DFT results

With PW91, we obtain for ordered Si₀.₅Ge₀.₅ in P6₃/mmc, hexagonal a density of states within about 0.2 eV of the Fermi level of 0.373 states/eV per atom.
With GGA-PBEsol, we obtain for Au3InSb in P2/m (+1.5% uniaxial strain along [001]) a density of states within about 0.2 eV of the Fermi level of 0.361 states/eV per atom and a uniaxial stress, positive in tension of 0.684 GPa.
Calculations on Mn₂Ni₄InGa in R-3m, rhombohedral (uniaxial strain ε = -1.2% along [1-100]) with r²SCAN yield a density of states within about 0.2 eV of the Fermi level of 0.626 states/eV per atom, a spin polarisation near the Fermi level of -43.25 % and a largest spin moment on one atom of 3.750 μB.
With vdW-DF, we obtain for LaAgLi in P-6m2, hexagonal a density of states within about 0.2 eV of the Fermi level of 0.967 states/eV per atom, a mean Fermi velocity of 3.136 10⁵ m/s, a shear modulus (Hill average) of 13.26 GPa, a Young's modulus (Hill average) of 35.51 GPa, an elastic constant C11 of 55.61 GPa and an elastic constant C12 of 33.69 GPa.
Calculations on cubic perovskite SrNbO3 in Pm-3m (-1.5% uniaxial strain along [110]) with GGA-PBE yield a density of states within about 0.2 eV of the Fermi level of 0.250 states/eV per atom, an energy relative to the unstrained cell of 1.687 meV/atom and a uniaxial stress, positive in tension of -2.675 GPa.
With WC, we obtain for PtCuAl₄ in P4/mmm, tetragonal a density of states within about 0.2 eV of the Fermi level of 0.359 states/eV per atom.
With BLYP, we obtain for SrCuOS in Pmmm, orthorhombic (remark: doubtful) a density of states within about 0.2 eV of the Fermi level of 0.294 states/eV per atom.
Calculations on InGa₃N₃As in P3m1, trigonal with r²SCAN+D3(BJ) (remark: doubtful: the k-mesh, or the interpolation on it, may be too coarse) yield a density of states within about 0.2 eV of the Fermi level of 0.089 states/eV per atom.